Simulation summary

The reaction Si(OH)(OtBu)3 → Si(OtBu)3* + OH* (Si(OH)(OtBu)3 = tris(tert-butoxy)(hydroxy)silane) at a full inhibitor layer of aniline (bound by aniline → C6H6N* + ½ H2; 2.7 per nm²) on bare tungsten(110) (surface cell area 1.48 nm²) was studied in rev-vdW-DF2//r2SCAN+rVV10 (remark: not checked against measurements), where its reaction energy (from the separated reactants to the adsorbed products) equals -0.40 eV.
Within transition-state theory on r2SCAN+rVV10, the reaction N-H* + HfCp(NMe2)3 → N-Hf(NMe2)3* + CpH (HfCp(NMe2)3 = (cyclopentadienyl)tris(dimethylamido)hafnium) on α-cristobalite SiO2(101) with 4.9 NH2 per nm² (1.63 nm² cell, gas at 10 Pa) (remark: this method missed its lab check on sticking probabilities; a higher saddle may lie on the way; a lower path may exist; the slab has a lower form; the surface is metastable, as it has a lower form; with estimated vibrations) is found to have a log10 of the prefactor of the reaction from the adsorbed state in s⁻¹ (250 °C) of 10.8 and a log10 of the rate constant of the reaction from the adsorbed state in s⁻¹ (250 °C) of -4.6.